DFT results

β-B2O3 by r2SCAN+rVV10 → ρ 3.14 g/cc, energy above the convex hull of competing phases 9 meV per atom, E_coh per atom 6.76 eV per atom; vs experimental value: density 3.11 g/cm³ (B2O3-II); B2O3 (phase not stated): cohesive energy 3145.7 kJ/mol (298 K, enthalpy of atomisation at 298.15 K)
monoclinic La3 Li1 N2 O2 in Cm by r2SCAN → ρ 5.82 g/cc, energy above the convex hull of competing phases 68 meV per atom, E_coh per atom 5.79 eV per atom
hexagonal Bi1 Rh2 Sb1 in P-6m2 by r2SCAN → ρ 11.09 g/cc, energy above the convex hull of competing phases 14 meV per atom, E_coh per atom 4.27 eV per atom, density of states at the Fermi energy 0.52 per eV per atom
trigonal Se1 Te1 in P3121 by optB86b-vdW → ρ 5.92 g/cc, energy above the convex hull of competing phases 4 meV per atom
HfNbMo4 in C2/m by r2SCAN → ρ 10.81 g/cc, energy above the convex hull of competing phases 34 meV per atom, E_coh per atom 5.99 eV per atom, density of states at the Fermi energy 0.53 per eV per atom
GaSi2N2 in P-3m1 by PBEsol → ρ 3.64 g/cc, density of states at the Fermi energy 0.15 per eV per atom
rhombohedral Cd1 Cl3 Cu1 in R-3c by r2SCAN+rVV10 → ρ 4.24 g/cc, E_coh per atom 2.95 eV per atom
rhombohedral Ca1 Lu1 Te2 in R-3m by r2SCAN+rVV10 → ρ 6.74 g/cc, energy above the convex hull of competing phases 32 meV per atom, E_coh per atom 4.55 eV per atom, density of states at the Fermi energy 0.39 per eV per atom
tetragonal Al2 La1 Pd5 in I4/mmm by r2SCAN → ρ 9.11 g/cc, energy above the convex hull of competing phases -7 meV per atom, E_coh per atom 4.85 eV per atom, density of states at the Fermi energy 0.29 per eV per atom
orthorhombic As1 Cs1 Mo1 O6 in Ima2 by r2SCAN → ρ 5.38 g/cc, energy above the convex hull of competing phases 27 meV per atom, E_coh per atom 4.75 eV per atom
monoclinic As10 P4 Sr3 in P21/c by r2SCAN+rVV10 → ρ 4.42 g/cc, energy above the convex hull of competing phases 45 meV per atom, E_coh per atom 3.48 eV per atom
cubic Ba1 Bi1 Pt1 in P213 by r2SCAN+rVV10 → ρ 9.44 g/cc, energy above the convex hull of competing phases 67 meV per atom, E_coh per atom 4.44 eV per atom, density of states at the Fermi energy 0.24 per eV per atom
tetragonal Ag1 La1 Se2 in P-421m by r2SCAN → ρ 6.00 g/cc, energy above the convex hull of competing phases 31 meV per atom, E_coh per atom 4.47 eV per atom
cubic Li1 P1 Rh2 in Fm-3m by r2SCAN → ρ 8.69 g/cc, energy above the convex hull of competing phases 39 meV per atom, E_coh per atom 4.66 eV per atom, density of states at the Fermi energy 0.33 per eV per atom
monoclinic Hf2 Se4 Sr1 in P2/m by r2SCAN+rVV10 → ρ 7.04 g/cc, energy above the convex hull of competing phases 76 meV per atom, E_coh per atom 5.39 eV per atom, density of states at the Fermi energy 0.38 per eV per atom
orthorhombic K1 P1 Sr1 in Pnma by r2SCAN+rVV10 → ρ 2.78 g/cc, energy above the convex hull of competing phases -53 meV per atom, E_coh per atom 3.07 eV per atom
cubic Ca1 Hg6 Zr1 in Fm-3m by r2SCAN → ρ 12.19 g/cc, E_coh per atom 1.57 eV per atom, density of states at the Fermi energy 0.674 per eV per atom
rhombohedral B1 C1 Ti2 in R-3m by r2SCAN → ρ 4.59 g/cc, energy above the convex hull of competing phases 46 meV per atom, E_coh per atom 6.73 eV per atom, density of states at the Fermi energy 0.35 per eV per atom
Zr2GeSiTe2 in P-4m2 by r2SCAN+rVV10 → ρ 6.60 g/cc, energy above the convex hull of competing phases 4 meV per atom, E_coh per atom 5.22 eV per atom, density of states at the Fermi energy 0.19 per eV per atom
monoclinic Cs3 Na2 O5 Ta1 in Cc by r2SCAN → ρ 5.09 g/cc, energy above the convex hull of competing phases 84 meV per atom, E_coh per atom 4.45 eV per atom
orthorhombic Cd1 Hg2 I6 in C222 by rev-vdW-DF2 → ρ 5.77 g/cc
tetragonal C1 Cr2 N3 Ti2 in P4/mmm by r2SCAN → ρ 5.66 g/cc, E_coh per atom 5.95 eV per atom, density of states at the Fermi energy 0.22 per eV per atom
hexagonal As1 K1 Zn1 in P63/mmc by r2SCAN+rVV10 → ρ 3.87 g/cc, energy above the convex hull of competing phases -100 meV per atom, E_coh per atom 2.48 eV per atom
1T-Sc2CCl2 by rev-vdW-DF2 → ρ 3.19 g/cc, energy above the convex hull of competing phases -83 meV per atom